DFT (PBEsol) predicts that TiVMoPt(110) (space group F-43m, no. 216) (8.7 Å film) has a surface energy of 2.50 J/m^2.
AM05 predicts that a Te substitutional on Bi (site 1 of 2) in KNaMg2Bi2 (space group P4mm, no. 99) (1 in 8) has a ΔE_sub of -0.35 eV.
DFT (PBEsol) gives CaTaPd6 (space group P4/mmm, no. 123) an atomic volume of 15.7 Å³ per atom.
vdW-DF3-opt2 gives In6Al2Sb3P3As2 (space group Cm, no. 8) (remark: doubtful: it includes the strain energy of another functional's geometry) a ΔH_f of -0.16 eV per atom.
r2SCAN meta-GGA gives a neutral S interstitial in Na2Nb2Se3S (space group P3m1) (32-atom cell, from the pure elements) an E_form of 1.86 eV.
BEEF-vdW gives a (11-20) film of PtFeO2 (about 8 Å thick (on the ordered crystal's own axes), with Cr for the outermost Fe) a theoretical band gap of 0.00 eV.
r2SCAN meta-GGA gives a neutral Al vacancy defect (next to 3 Al, 12 Co and 1 Ta) in TaNbCo8Al2 (space group P3m1, no. 156) (36-atom cell, from the pure elements) an E_form of 2.68 eV.
PET-OMat-S (machine-learned potential) gives NiAs-type AlP(10-10) (space group P6_3/mmc, no. 194) (9.3 Å film) a surface energy of 0.88 J/m^2.
PET-OMAD-S (machine-learned potential) gives ZrBi(001) (space group P2_13, no. 198) (11.5 Å film) a surface energy of 1.04 J/m^2.
r2SCAN meta-GGA predicts that a neutral Mn-on-Ta antisite in TaMnPt2 (space group P4/mmm) (32-atom cell) has an average outward movement of the atoms coordinating the defect site of 0.011 angstrom and a max. displacement of host atoms of 0.044 angstrom.
r2SCAN+SOC gives a neutral Sc vacancy defect in YScAgIn (space group F-43m, no. 216) (32-atom cell) a DOS within ~0.4 eV of E_F of 0.692 states/eV per atom.
r2SCAN+D3(BJ)-ATM gives Mg2NbPd3(110) (space group P4/mmm, no. 123) (8.2 Å film) a DOS within ~0.2 eV of E_F of 0.538 states/eV per atom.